{"compound": "CrCu5", "space_group": "Cmmm", "method": "LDA", "remark": "not the ground state", "D(E) averaged from about 0.2 eV below to about 0.2 eV above E_F [states/eV per atom]": 0.530, "spin polarization around the Fermi energy [%]": 5.63, "largest local magnetic moment (spin contribution) [μB]": 3.029}